DFT results

When a Ga atom (bonded to 4 O at 1.82 to 1.93 Å) in In-Ga-O in the amorphous phase (In:Ga at. ratio 1:2) (defect-free, melt-quenched sample 6) is calculated with DFT-r2SCAN (remark: such values missed their lab check; a learned potential made the glass), the quadrupole coupling C_Q of ⁷¹Ga is 24.4 MHz and the field-gradient asymmetry η is 0.66. We ran DFT-r2SCAN on a Ga atom (bonded to 4 O at 1.80 to 1.87 Å) in Ga-Zn-O in the amorphous phase (Ga:Zn at. ratio 2:1) (defect-free, melt-quenched sample 5) (remark: such values missed their lab check; a learned potential made the glass) and found that its quadrupole coupling C_Q of ⁷¹Ga is -14.2 MHz and its field-gradient asymmetry η is 0.62. When a Ga atom (bonded to 4 O; 3.91 Å from the defect) at an O vacancy (charge 0; the missing O was bonded to 1 In, 1 Ga and 2 Zn; nearest metals In at 1.5 Å, Zn at 1.8 Å, Ga at 2.0 Å, Zn at 2.5 Å and Ga at 3.6 Å) in amorphous In-Ga-Zn oxide (In:Ga:Zn = 1:3:2) is calculated with HSE06 on r²SCAN geometries (remark: such values missed their lab check; a learned potential made the glass), the quadrupole coupling C_Q of ⁷¹Ga is 8.6 MHz. We ran LAK on r²SCAN geometries on a Ga atom (bonded to 5 O; 3.13 Å from the defect) at an O vacancy holding one H (charge +1; as H on metal; the missing O was bonded to 3 Ga; nearest metals Ga at 1.9 Å, Ga at 2.0 Å, Ga at 2.3 Å, Ga at 3.4 Å and Ga at 3.4 Å) in Ga-Zn-O in the amorphous phase (Ga:Zn at. ratio 5:1) (remark: such values missed their lab check; a learned potential made the glass; the sign means little, as η is near 1) and found that its quadrupole coupling C_Q of ⁷¹Ga is 6.0 MHz. When a Ga atom (bonded to 4 O; 3.84 Å from the defect) at an O vacancy holding two H (charge +2; as one H on metal and a hydroxyl; the missing O was bonded to 2 Ga and 1 Zn; nearest metals Ga at 1.8 Å, Ga at 1.9 Å, Zn at 2.6 Å, Ga at 2.9 Å and Ga at 3.7 Å) in amorphous indium gallium zinc oxide with an atomic ratio of In:Ga:Zn = 1:4:1 is calculated with LAK on r²SCAN geometries (remark: such values missed their lab check; a learned potential made the glass), the quadrupole coupling C_Q of ⁷¹Ga is 21.0 MHz. When a Ga atom (bonded to 4 O at 1.84 to 1.88 Å) (the higher in coupling of 2 such) in amorphous indium gallium zinc oxide with an atomic ratio of In:Ga:Zn = 2:3:1 (defect-free, melt-quenched sample 7) is calculated with HSE06 on r²SCAN geometries (remark: such values missed their lab check; a learned potential made the glass), the quadrupole coupling C_Q of ⁷¹Ga is -13.7 MHz. We ran HSE06 on r²SCAN geometries on a Ga atom (bonded to 4 O at 1.81 to 1.89 Å) in Ga-Zn-O in the amorphous phase (Ga:Zn at. ratio 1:2) (defect-free, melt-quenched sample 3) (remark: such values missed their lab check; a learned potential made the glass) and found that its quadrupole coupling C_Q of ⁷¹Ga is -19.6 MHz. When a Ga atom (bonded to 5 O at 1.88 to 2.00 Å) (the lower in coupling of 2 such) in a-Ga2O3 (defect-free, melt-quenched sample 5) is calculated with HSE06 on r²SCAN geometries (remark: such values missed their lab check; a learned potential made the glass), the quadrupole coupling C_Q of ⁷¹Ga is 20.2 MHz. When a Ga atom (bonded to 4 O; 3.65 Å from the defect) at an O vacancy with one H 2.3 Å away (charge -1; as H on metal; the missing O was bonded to 3 In and 1 Ga; the metals nearest to the vacant site are In at 1.9 Å, In at 1.9 Å, Ga at 2.1 Å, In at 2.6 Å and Ga at 3.6 Å) in amorphous InGaZnO4 is calculated with LAK on r²SCAN geometries (remark: such values missed their lab check; a learned potential made the glass; it may ionize in a larger cell; metals trap two of the electrons, and in HSE06 such forms are almost never as stable as charge +1), the quadrupole coupling C_Q of ⁷¹Ga is 11.5 MHz. We ran DFT-r2SCAN on a Ga atom (bonded to 4 O; 2.81 Å from the defect) at interstitial H (charge -1; as a hydroxyl; nearest metals Zn at 2.4 Å, Zn at 2.5 Å, Ga at 2.6 Å, Ga at 2.8 Å and Zn at 3.0 Å) in Ga-Zn-O in the amorphous phase (Ga:Zn at. ratio 1:1) (remark: such values missed their lab check; a learned potential made the glass; metals trap two of the electrons; includes a lasting rearrangement of the glass) and found that its quadrupole coupling C_Q of ⁷¹Ga is 6.3 MHz and its field-gradient asymmetry η is 0.81. We ran LAK on r²SCAN geometries on a Ga atom (bonded to 4 O; 3.54 Å from the defect) at an O vacancy holding two H (charge 0; as two H on metals; the missing O was bonded to 2 In and 1 Ga; nearest metals Ga at 1.9 Å, In at 2.0 Å, In at 2.1 Å, In at 3.4 Å and In at 3.8 Å) in In-Ga-O in the amorphous phase (In:Ga at. ratio 2:1) (remark: such values missed their lab check; a learned potential made the glass; the structure isn't a minimum in HSE06; includes a lasting rearrangement of the glass; the sign means little, as η is near 1) and found that its quadrupole coupling C_Q of ⁷¹Ga is -18.5 MHz. We ran HSE06 on r²SCAN geometries on a Ga atom (neighbours O at 1.83, 1.90 and 1.93 Å; H at 1.54 Å; nearest metal Zn at 2.82 Å; 1.54 Å from the defect) at an O vacancy holding one H (charge +1; as H on metal; the missing O was bonded to 1 In and 2 Ga; nearest metals Ga at 1.7 Å, In at 2.7 Å, Ga at 2.9 Å, Ga at 3.0 Å and Zn at 3.1 Å) in amorphous indium gallium zinc oxide with an atomic ratio of In:Ga:Zn = 1:2:1 (remark: such values missed their lab check; a learned potential made the glass) and found that its quadrupole coupling C_Q of ⁷¹Ga is -33.5 MHz and its field-gradient asymmetry η is 0.59. We ran HSE06 on r²SCAN geometries on a Ga atom (bonded to 4 O; 3.15 Å from the defect) at interstitial H (charge -1; as H on metal; nearest metals Ga at 1.6 Å, In at 1.9 Å, Zn at 2.7 Å, Zn at 3.0 Å and Ga at 3.2 Å) in amorphous indium gallium zinc oxide with an atomic ratio of In:Ga:Zn = 2:1:3 (remark: such values missed their lab check; a learned potential made the glass; usually not the lowest form at this charge) and found that its quadrupole coupling C_Q of ⁷¹Ga is 18.4 MHz. When a Ga atom (with a share of the trapped electrons; neighbours O at 1.89, 1.93 and 1.95 Å; nearest metal Zn at 2.55 Å; 2.29 Å from the defect) at interstitial H (charge -1; as a hydroxyl; nearest metals Ga at 2.3 Å, Zn at 2.3 Å, Zn at 2.6 Å, Zn at 2.7 Å and Zn at 2.8 Å) in amorphous In-Ga-Zn oxide (In:Ga:Zn = 1:3:6) is calculated with DFT-r2SCAN (remark: such values missed their lab check; a learned potential made the glass; metals trap two of the electrons, and in HSE06 such forms are almost never as stable as charge +1; the sign means little, as η is near 1), the quadrupole coupling C_Q of ⁷¹Ga is -19.8 MHz and the field-gradient asymmetry η is 0.94. We ran HSE06 on r²SCAN geometries on a Ga atom (neighbours O at 1.82, 1.87 and 1.87 Å; H at 1.53 Å; nearest metal Ga at 3.13 Å; 1.53 Å from the defect) at interstitial H (charge -1; as H on metal; nearest metals Ga at 1.5 Å, In at 2.2 Å, Ga at 2.7 Å, Ga at 3.1 Å and Ga at 3.2 Å) in In-Ga-O in the amorphous phase (In:Ga at. ratio 1:5) (remark: such values missed their lab check; a learned potential made the glass; usually not the lowest form at this charge; the sign means little, as η is near 1) and found that its quadrupole coupling C_Q of ⁷¹Ga is -20.6 MHz and its field-gradient asymmetry η is 0.93. We ran HSE06 on r²SCAN geometries on a Ga atom (bonded to 4 O; 3.72 Å from the defect) at an O vacancy holding two H (charge 0; as two H on metals; the missing O was bonded to 4 Zn; nearest metals Zn at 1.9 Å, Zn at 1.9 Å, Zn at 1.9 Å, Zn at 2.2 Å and Ga at 3.5 Å) in amorphous In-Ga-Zn oxide (In:Ga:Zn = 5:1:6) (remark: such values missed their lab check; a learned potential made the glass) and found that its quadrupole coupling C_Q of ⁷¹Ga is -7.5 MHz. We ran LAK on r²SCAN geometries on a Ga atom (bonded to 4 O; 2.92 Å from the defect) at interstitial H (charge +1; as a hydroxyl; nearest metals Zn at 2.3 Å, Zn at 2.3 Å, Zn at 2.4 Å, Zn at 2.6 Å and Zn at 2.9 Å) in amorphous Ga-Zn oxide (Ga:Zn = 1:5) (remark: such values missed their lab check; a learned potential made the glass) and found that its quadrupole coupling C_Q of ⁷¹Ga is 15.4 MHz. When a Ga atom (neighbours O at 1.85, 1.91, 2.04 and 2.09 Å; H at 1.62 Å; nearest metal In at 3.07 Å; 1.62 Å from the defect) at an O vacancy holding one H (charge -1; as H on metal; the missing O was bonded to 2 In and 1 Ga; nearest metals Ga at 1.9 Å, In at 2.3 Å, In at 2.3 Å, In at 3.3 Å and In at 3.5 Å) in amorphous indium gallium zinc oxide with an atomic ratio of In:Ga:Zn = 3:2:1 is calculated with HSE06 on r²SCAN geometries (remark: such values missed their lab check; a learned potential made the glass; it may ionize in a larger cell; metals trap two of the electrons, and in HSE06 such forms are almost never as stable as charge +1), the quadrupole coupling C_Q of ⁷¹Ga is -28.4 MHz and the field-gradient asymmetry η is 0.26. We ran DFT-r2SCAN on a Ga atom (bonded to 4 O at 1.82 to 1.86 Å) (the lower in coupling of 2 such) in amorphous indium gallium zinc oxide with an atomic ratio of In:Ga:Zn = 2:1:2 (defect-free, melt-quenched sample 5) (remark: such values missed their lab check; a learned potential made the glass) and found that its quadrupole coupling C_Q of ⁷¹Ga is -5.8 MHz and its field-gradient asymmetry η is 0.20. We ran DFT-r2SCAN on a Ga atom (bonded to 4 O; 3.76 Å from the defect) at interstitial H (charge -1; as a hydroxyl; nearest metals Ga at 2.3 Å, In at 2.6 Å, In at 2.7 Å, Ga at 2.7 Å and Ga at 2.7 Å) in In-Ga-O in the amorphous phase (In:Ga at. ratio 1:1) (remark: such values missed their lab check; a learned potential made the glass; metals trap two of the electrons, and in HSE06 such forms are almost never as stable as charge +1; includes a lasting rearrangement of the glass; the sign means little, as η is near 1) and found that its quadrupole coupling C_Q of ⁷¹Ga is 10.7 MHz and its field-gradient asymmetry η is 0.96. We ran LAK on r²SCAN geometries on a Ga atom (bonded to 4 O; 3.36 Å from the defect) at an O vacancy holding two H (charge +2; as one H on metal and a hydroxyl; the missing O was bonded to 4 In; nearest metals In at 2.1 Å, In at 2.3 Å, In at 2.3 Å, In at 2.6 Å and Ga at 3.5 Å) in amorphous indium gallium zinc oxide with an atomic ratio of In:Ga:Zn = 3:1:2 (remark: such values missed their lab check; a learned potential made the glass; the sign means little, as η is near 1) and found that its quadrupole coupling C_Q of ⁷¹Ga is 18.3 MHz. When a Ga atom (bonded to 4 O; 3.92 Å from the defect) at an O vacancy holding one H (charge +1; as H on metal; the missing O was bonded to 3 In and 1 Zn; nearest metals In at 2.2 Å, In at 2.3 Å, Zn at 2.5 Å, In at 2.6 Å and Ga at 3.3 Å) in amorphous In-Ga-Zn oxide (In:Ga:Zn = 4:1:1) is calculated with LAK on r²SCAN geometries (remark: such values missed their lab check; a learned potential made the glass), the quadrupole coupling C_Q of ⁷¹Ga is 21.5 MHz. We ran HSE06 on r²SCAN geometries on a Ga atom (bonded to 4 O; 3.63 Å from the defect) at interstitial H (charge -1; as H on metal; nearest metals Zn at 1.7 Å, In at 2.0 Å, In at 2.8 Å, Zn at 3.1 Å and Ga at 3.4 Å) in amorphous indium gallium zinc oxide with an atomic ratio of In:Ga:Zn = 1:1:2 (remark: such values missed their lab check; a learned potential made the glass; usually not the lowest form at this charge) and found that its quadrupole coupling C_Q of ⁷¹Ga is 18.3 MHz. When a Ga atom (bonded to 4 O; 3.73 Å from the defect) at interstitial H (charge -1; as H on metal; nearest metals In at 1.8 Å, Ga at 2.3 Å, In at 2.9 Å, In at 2.9 Å and In at 3.7 Å) in amorphous indium gallium zinc oxide with an atomic ratio of In:Ga:Zn = 10:1:1 is calculated with HSE06 on r²SCAN geometries (remark: such values missed their lab check; a learned potential made the glass; usually not the lowest form at this charge), the quadrupole coupling C_Q of ⁷¹Ga is 16.8 MHz.